Calculated properties

Formula  Space group  Case  Theory  Remark  Result
NiCuSrP2  No. 119  (100) surface plane, thickness t = 12.0 Å  HSE06  -  calculated band-gap energy 0.00 eV
Pd9MnSc2  No. 123  hafnium at the scandium position, 1 out of 4  r2SCAN  -  unit-cell parameter a 3.954 Å; lattice parameter c 11.86 Å; average nearest-neighbor distance at the 12-coordinate dopant site 2.796 Å; relative variation of the volume per atom 0.174 %
lanthanum vanadate  No. 88  chlorine at the oxygen position, 3.12% Cl-doped  r2SCAN  -  cell spin magnetic moment 1 Bohr magnetons; maximum atom-resolved spin moment 0.743 Bohr magnetons
Co2CaSiP  No. 107  neutral cobalt-on-silicon antisite defect, 25-atom supercell, referenced to the pure elements  SCAN  doubtful: it includes the strain energy of another functional's geometry  E_form 2.46 eV
PtHf2S3Se3  No. 8  -  HISS  -  electron effective mass 0.52 m_0
Pt2CoRh  No. 166  (11-20) surface plane, thickness t = 5.4 Å  HSE06  -  calculated band-gap energy 0.00 eV
MoTa7Nb  No. 44  -  r2SCAN  -  average volume per atom 17.7 A^3/atom
bismuth monobromide  No. 2  tin at the bismuth position (site 3 of 4), 1 out of 16  r2SCAN  -  calculated energy gap between occupied and unoccupied states 0.061 eV
Zn6Cd4SeS3Te6  No. 8  -  Stillinger-Weber (force field)  -  average volume per atom 27.1 A^3/atom
CaZn3Al  I4mm  Ni substituting for Zn (4-fold site), 1 in 15  r2SCAN  -  ΔE_sub 0.02 eV
InAg2Sr2  No. 15  (010) surface plane, thickness t = 9.1 Å  HSE12s  -  calculated band-gap energy 0.00 eV
Fe3Ge  No. 221  iridium at the iron position, 1 out of 24  PBEsol  -  density of states within about 0.4 eV of the Fermi energy 0.913 states/eV per atom; electron spin polarization in an energy window around EF -53.36 %; maximum atom-resolved spin moment 2.225 Bohr magnetons
Nb3TaC2  No. 31  -  PBEsol  -  density of states within about 0.4 eV of the Fermi energy 0.417 states/eV per atom
Al2Ga3SbN3As3  No. 157  -  PBEsol  doubtful: the cell is unstable against strain in DFT  stiffness matrix element C11 90.54 GPa; stiffness matrix element C12 21.60 GPa; stiffness matrix element C13 76.31 GPa; stiffness matrix element C33 157.7 GPa; stiffness matrix element C44 -13.78 GPa
NiRu4Zr5  No. 123  (110) surface plane, thickness t = 4.5 Å  HSE12s  -  calculated band-gap energy 0.00 eV
Bi2STeCl2  No. 8  -  HSE06+D3  -  calculated band-gap energy 1.63 eV